{"formula": "YMn2Si3", "sg": "Cmcm", "xc": "r2SCAN meta-GGA", "volume [Å^3/atom]": 15}
{"formula": "ordered Cs0.5Rb0.5I", "sg": "P4/mmm", "xc": "r²SCAN+rVV10", "electron band mass [m_e]": 0.30}
{"formula": "CoRhSi", "sg": "P4/nmm", "xc": "r2SCAN meta-GGA", "bulk resistivity times mean free path along the axis where the product is largest [×10⁻¹⁶ Ω m²]": 31.5}
{"formula": "Zr2Pt2Ag", "sg": "P4/mbm", "xc": "r2SCAN meta-GGA", "optical absorption per unit volume of a small spherical particle in water between 400 and 700 nm [μm²/μm³]": 15, "optical absorption per unit volume of a small spherical particle in water between 700 and 1350 nm [μm²/μm³]": 6.7}
{"formula": "Ba2CeGeO6", "sg": "Fm-3m", "xc": "r2SCAN meta-GGA", "calculated lowest direct bandgap [eV]": 2.25}
{"formula": "Nb2VCo3", "sg": "P6_3/mmc", "xc": "r2SCAN meta-GGA", "unscreened Drude plasma energy [eV]": 2.82, "lowest plasmon energy ħω_pl [eV]": 9.70, "αs (opaque sample) [%]": 36, "visible transmittance T_vis at a film thickness of 10 nm [%]": 12, "average interband dielectric loss factor ε″ over the 800–2500 nm band": 58}
{"formula": "LaCu2SnN", "sg": "Cmcm", "xc": "r2SCAN meta-GGA", "G-modulus [GPa]": 41.9, "Young's modulus (Y) [GPa]": 110, "Poisson's ratio ν": 0.32, "density [g/cc]": 7.53, "incompressibility K [GPa]": 96.9, "universal anisotropy index A^U": 1.0}
{"formula": "BiAl2BO6", "sg": "C2/c", "xc": "r²SCAN with spin–orbit coupling", "valence-band spin splitting [meV]": 0.00, "α (VB spin splitting) [eV Å]": 0.00, "spin splitting of the conduction band [meV]": 0.00, "linear spin-splitting coefficient of the conduction band [eV Å]": 0.00}